Computed values

Formula; System; Method; Remark; E − ERS [meV per formula unit]
wurtzite ZnO with 1 Be for Zn in 16 formula units; stress-free; DFT (PBEsol); "not checked against measurements; the wurtzite cell's phonons weren't tested"; -277.0